First-principles data

When Mn1 Pd2 Te3 [C2/m] is calculated with DFT-r2SCAN, the distance between the nearest palladium and tellurium atoms is 2.61 angstrom and the distance between the nearest manganese and tellurium atoms is 2.76 angstrom.
We ran DFT-r2SCAN on In1 Mn1 Pd4 [C2/m] and found that its distance between the nearest manganese and palladium atoms is 2.73 angstrom and its distance between the nearest palladium and indium atoms is 2.77 angstrom.
We ran DFT-r2SCAN on As1 P1 Ru1 [Pmn2₁] and found that its distance between the nearest ruthenium and phosphorus atoms is 2.34 angstrom and its distance between the nearest arsenic and phosphorus atoms is 2.37 angstrom.
We ran DFT-r2SCAN on F6 Fr2 Rb1 Zn1 [Fm-3m] and found that its distance between the nearest zinc and fluorine atoms is 1.95 angstrom, its distance between the nearest rubidium and fluorine atoms is 2.68 angstrom and its distance between the nearest francium and fluorine atoms is 3.29 angstrom.
We ran r2SCAN+rVV10 on La4 N2 S3 [C2/m] and found that its distance between the nearest lanthanum and nitrogen atoms is 2.25 angstrom and its distance between the nearest lanthanum and sulfur atoms is 2.90 angstrom.
When Ag1 Au1 Br2 F3 [P-1] is calculated with DFT-r2SCAN, the distance between the nearest gold and fluorine atoms is 1.94 angstrom, the distance between the nearest silver and fluorine atoms is 2.10 angstrom and the distance between the nearest gold and bromine atoms is 2.44 angstrom.
We ran r2SCAN+rVV10 on RbLaCl4 [Pnma] and found that its distance between the nearest lanthanum and chlorine atoms is 2.89 angstrom and its distance between the nearest rubidium and chlorine atoms is 3.18 angstrom.
We ran DFT-r2SCAN on Ba1 In3 [P6₃/mmc] and found that its shortest In–In distance is 3.12 angstrom and its distance between the nearest barium and indium atoms is 3.60 angstrom.
When Br5 Ni1 Rb2 [I4mm] is calculated with r2SCAN+U+rVV10, the distance between the nearest nickel and bromine atoms is 2.41 angstrom and the distance between the nearest rubidium and bromine atoms is 3.54 angstrom.
When Ce3 In1 Rb3 Se8 [R-3m] is calculated with r2SCAN+rVV10, the distance between the nearest indium and selenium atoms is 2.83 angstrom, the distance between the nearest cerium and selenium atoms is 2.93 angstrom and the distance between the nearest rubidium and selenium atoms is 3.43 angstrom.
When Ba2 Ir1 Sr1 [Cmcm] is calculated with r2SCAN+rVV10, the distance between the nearest strontium and iridium atoms is 3.02 angstrom and the distance between the nearest barium and iridium atoms is 3.20 angstrom.
We ran r2SCAN+rVV10 on Cl4 F2 Rb2 Ta1 [C2/m] and found that its distance between the nearest tantalum and fluorine atoms is 1.91 angstrom, its distance between the nearest tantalum and chlorine atoms is 2.44 angstrom and its distance between the nearest rubidium and fluorine atoms is 3.06 angstrom.
We ran DFT-r2SCAN on Ir1 Mg3 [P6₃/mmc] and found that its distance between the nearest magnesium and iridium atoms is 2.63 angstrom.
When RbGaP4O12 [C2/m] is calculated with DFT-r2SCAN, the distance between the nearest phosphorus and oxygen atoms is 1.47 angstrom, the distance between the nearest gallium and oxygen atoms is 1.92 angstrom and the distance between the nearest rubidium and oxygen atoms is 2.91 angstrom.
We ran DFT-r2SCAN on Y3Pt7Ge2 [Cmmm] and found that its distance between the nearest platinum and germanium atoms is 2.40 angstrom and its distance between the nearest yttrium and platinum atoms is 2.87 angstrom.
We ran DFT-r2SCAN on La2Pd3Au [Fmmm] and found that its shortest Pd–Pd distance is 2.64 angstrom, its distance between the nearest palladium and gold atoms is 2.68 angstrom and its distance between the nearest lanthanum and palladium atoms is 2.99 angstrom.
When Sr2Ni4GeP3 [P-4m2] is calculated with DFT-r2SCAN, the distance between the nearest nickel and phosphorus atoms is 2.34 angstrom, the distance between the nearest nickel and germanium atoms is 2.35 angstrom and the distance between the nearest strontium and phosphorus atoms is 3.11 angstrom.
When In5 Sr1 Zn2 [Immm] is calculated with DFT-r2SCAN, the distance between the nearest zinc and indium atoms is 2.67 angstrom and the distance between the nearest strontium and zinc atoms is 3.57 angstrom.
When Ca1 F7 Ta1 [P2₁/m] is calculated with DFT-r2SCAN, the distance between the nearest tantalum and fluorine atoms is 1.91 angstrom and the distance between the nearest calcium and fluorine atoms is 2.31 angstrom.
When Au4 Ge1 Sn3 Sr2 [P-4m2] is calculated with DFT-r2SCAN, the distance between the nearest gold and tin atoms is 2.68 angstrom, the distance between the nearest gold and germanium atoms is 2.73 angstrom and the distance between the nearest strontium and tin atoms is 3.56 angstrom.
When SeO2 [P41212] is calculated with DFT-r2SCAN, the distance between the nearest selenium and oxygen atoms is 1.67 angstrom.
We ran r2SCAN+rVV10 on C₉H₁₅NO₇ [P2₁] and found that its distance between the nearest hydrogen and oxygen atoms is 0.98 angstrom, its distance between the nearest hydrogen and nitrogen atoms is 1.03 angstrom, its distance between the nearest carbon and hydrogen atoms is 1.08 angstrom, its distance between the nearest carbon and oxygen atoms is 1.25 angstrom and its shortest C–C distance is 1.39 angstrom.
We ran DFT-r2SCAN on NdMn2Si2 [I4/mmm] and found that its shortest Si–Si distance is 2.46 angstrom, its distance between the nearest manganese and silicon atoms is 2.48 angstrom and its distance between the nearest neodymium and silicon atoms is 3.16 angstrom.
We ran DFT-r2SCAN on Au1 Pd1 Y1 [I4mm] and found that its distance between the nearest palladium and gold atoms is 2.97 angstrom and its distance between the nearest yttrium and gold atoms is 2.97 angstrom.